DFT results

Cs3Sr2CaF9 (space group P-3m1) by DFT-r2SCAN -> valence-band hole effective mass within the ab plane 9.2 m_e, m*h,∥c 10 m_e
BaSrNiO4 (space group I4mm) by DFT-HSE06 -> calculated energy band gap 0.00 eV
Zr3Ga2 (space group No. 127) by DFT-r2SCAN -> 450 nm reflectance 40 %, 550 nm reflectance 42 %, 633 nm reflectance 42 %, 650 nm reflectance 43 %
Ba2Zn(BO3)2 (space group C2/m) by DFT-r2SCAN -> elastic stiffness constant C44 13.3 GPa, elastic stiffness constant C55 23.0 GPa, elastic stiffness constant C66 59.4 GPa, elastic stiffness constant C15 -6.8 GPa, elastic stiffness constant C25 6.0 GPa, elastic stiffness constant C35 -0.8 GPa
CsCoS2 (space group No. 12) by r2SCAN+rVV10 -> total magnetic moment per atom 0.00 μB per atom
Mn3Sb(PO4)4 (space group No. 6) by r2SCAN+U -> ΔEf -2.23 eV atom⁻¹
NiV2Se4 (space group No. 12) by DFT-r2SCAN -> interband imaginary permittivity ε″ at 3 eV 11, interband imaginary permittivity ε″ at 5 eV 7.7
SrNi2Ga2 (space group I4/mmm) by DFT-r2SCAN -> minimum Ni–Ga interatomic distance 2.36 angstrom, minimum Sr–Ga interatomic distance 3.30 angstrom
BaZnGa (space group No. 44) by DFT-r2SCAN -> elastic stiffness constant C44 14.9 GPa, elastic stiffness constant C55 25.8 GPa, elastic stiffness constant C66 12.9 GPa
Ni2PdTiO6 (space group No. 146) by r2SCAN+U -> hole effective density of states (Nv) at 300 K 7.5e+20 per cm³, valence-band separation Ev1 − Ev2 within the VBM spin channel 0.17 eV, energy separation between the spin-up and spin-down valence-band maxima 0.15 eV
orthorhombic Ba2In2O5 by r2SCAN with spin–orbit coupling -> valence-band spin splitting 0.00 meV, conduction-band spin splitting 0.00 meV
Sr4Pd3Sn (space group No. 25) by DFT-r2SCAN -> average partial charge on strontium by Bader partitioning 1.31 e, average partial charge on palladium by Bader partitioning -1.38 e, average partial charge on tin by Bader partitioning -1.09 e
CsCa(CO3)F (space group No. 189) by DFT-r2SCAN -> ∂Eg/∂p 57.4 meV/GPa, calculated V(dE_g/dV) -3.12 eV, calculated dE_g^dir/d ln V -3.12 eV, bulk modulus under hydrostatic loading 54.3 GPa
hexagonal Mn5Si3 (space group P63/mcm) by DFT-r2SCAN -> average Bader volume per Mn atom 11.5 Å^3, average Bader volume per Si atom 14.6 Å^3
Ca3Ni6IrB2 (space group No. 166) by DFT-r2SCAN -> N(EF) 0.54 per eV per atom
ordered Cd0.75Zn0.25Se (space group No. 215) by GW (G0W0 from r2SCAN) -> calculated Eg^dir 1.89 eV, spectral weight of the quasiparticle peak at the VBM 0.77, quasi-particle pole strength at the conduction band bottom 0.81, calculated band-gap energy (incl. SOC) 1.77 eV, calculated smallest direct gap including spin–orbit coupling (SOC) 1.77 eV